Q: What does GGA-PBEsol give for Ag-site Mn (Mn_Ag) (5-fold site) in triclinic Ag2Mo2O7 (1 in 8) (remark: doubtful: the moment doesn't fit the electron count, so bands are partly filled on this k-mesh)?
A: The net spin magnetization integrated over the cell is 4.869 μB and the highest spin magnetic moment among all atomic sites is 3.897 μB.

Task: estimate the HSE06 hybrid DFT result for the (11-20) facet of B4 Ca1 Sc1 (#191) (6.3 Å film).
Answer: computed band gap 0.00 eV

Q: What does HSE06+D3(BJ) give for O10 Ta1 V3 (#115)?
A: The formation energy per atom is -2.32 eV per atom.

Q: What does HISS give for the (001) facet of lisiguangite (CuPtBiS3) (18.7 Å film) (remark: doubtful: it includes the strain energy of another functional's geometry)?
A: The surface energy γ is 0.28 J m⁻².